r2SCAN, with independent particles predicts that HfTaAs₂ (P6̄m2) has an optical constant k of the film at 193 nm of 2.56, a Re(ñ) of the film at 193 nm of 2.26 and a thickness for OD 3 at 193 nm of 40 nm. DFT (r2SCAN) predicts that NiS (Pm3̄m) (remark: the magnetic order is undecided) has a net spin moment of 0.11 μ_B/atom. DFT (r2SCAN) predicts that type-II clathrate Si (Fd3̄m) has a D_calc of 2.01 g/cm3, an energy relative to the most stable decomposition products of 83 meV/atom and a cohesive energy (E_coh) of 4.59 eV per atom. When Si (cubic, Fd-3m) is measured, the density is 2.33 g/cm³ (298 K). When Si (diamond, Fd-3m) is measured, the cohesive energy is 4.66 eV per atom (0 K). hybrid DFT (HSE06) predicts that PtSnS (P2₁3) has an atomic volume of 19.2 Å³/atom. G0W0@r2SCAN predicts that Zr₂Se₃ (C2/m) (start: r²SCAN) has an excited-electron lifetime at 2 eV from one-shot GW of 2.9 fs, a mean free path for inelastic scattering of 2 eV electrons at the G0W0 level of 0.6 nm, a G0W0 quasiparticle lifetime of holes 2 eV below the Fermi level of 15.3 fs, a G0W0 hole inelastic mean free path at 2 eV of 5.3 nm and a mean free path for inelastic scattering of 5 eV electrons at the G0W0 level of 0.6 nm. r2SCAN, for the best-conducting or the mean polarisation predicts that TiB₄ (Immm) (remark: above a zero of ε1 at 1.55 eV that is too damped to count) has a lowest plasmon energy for the most conductive or the average polarisation of 22.49 eV. DFT (r2SCAN) predicts that a KTlRe₂O₈(010) slab (P2₁) has a surface energy γ of 0.15 J/m^2. r2SCAN+rVV10 predicts that BiInS₂ (C2/m) has a D_calc of 6.26 g/cm3, an energy relative to the most stable decomposition products of 15 meV/atom, a cohesive energy (E_coh) of 3.40 eV per atom and a DOS(EF) of 0.10 per eV per atom.